compound & symmetry & system & method & remark & surface energy per unit area [J/m2] \\
\hline
Fe2Co2Al & I4/mmm & (105) surface & r2SCAN & - & 2.5 \\
monoclinic Pb2Te3(111) & C2/c, No. 15 & - & r²SCAN+rVV10 & - & 0.4 \\
orthorhombic CuIrSc(121) & Imma, No. 74 & - & r2SCAN & - & 1.9 \\
CaMnO3 & Pnma & (010) surface & r2SCAN & may be polar & 1.4 \\
rhombohedral Sr6P3N(0001) & R-3, No. 148 & - & r2SCAN & - & 0.6 \\
orthorhombic PtHf3N(023) & Cmcm, No. 63 & - & r2SCAN & - & 2.2 \\
Gd2NiPtO6 & P21/c & (100) surface & r2SCAN & - & 1.6 \\
triclinic OsCd8Hg3Te12(101) & P1, No. 1 & - & r²SCAN+rVV10 & may be polar & 0.4 \\
hexagonal ordered Mg1.5Cd1.5Rh(11-20) & P-62m, No. 189 & - & r2SCAN & - & 1.1 \\
orthorhombic Co6Fe5Ge(100) & Immm, No. 71 & - & r2SCAN & - & 2.5 \\
orthorhombic Ni6MoHf(211) & Pmm2, No. 25 & NSP calculation & r2SCAN & - & 2.5 \\
tetragonal Tl8Ba(111) & I4/mmm, No. 139 & - & r²SCAN+rVV10 & - & 0.6 \\
orthorhombic In4AgBa(010) & Cmcm, No. 63 & - & r2SCAN & - & 0.5 \\
Zr3ZnO & Cmcm & (010) surface & LDA & - & 1.9 \\
monoclinic MgCu2SiSeS3(11-2) & Cm, No. 8 & - & r2SCAN & - & 0.6 \\
monoclinic RuLa5Te4(101) & C2/m, No. 12 & - & r2SCAN & - & 0.5 \\
tetragonal SnZnCuAgTe4(213) & I-4, No. 82 & - & r2SCAN & may be polar & 0.4 \\
Sr3CdO & P4/mmm & (001) surface & r²SCAN+rVV10 & - & 0.6 \\
FeCo6Al5 & Cmmm & (110) surface & r2SCAN & - & 2.6 \\
hexagonal Zr4ZnN3(10-10) & P6_3/mmc, No. 194 & - & r2SCAN & - & 1.6 \\
orthorhombic Pd4Gd3Si4(105) & Immm, No. 71 & - & r²SCAN+rVV10 & - & 1.6 \\
cubic MoTa(110) & Pm-3m, No. 221 & - & r²SCAN+rVV10 & - & 3.2 \\
Sc3Ge2 & P4/mbm & (111) surface & r2SCAN & - & 1.4 \\
Cu2AlBSe4 & I-4 & (101) surface & r²SCAN+rVV10 & - & 0.5 \\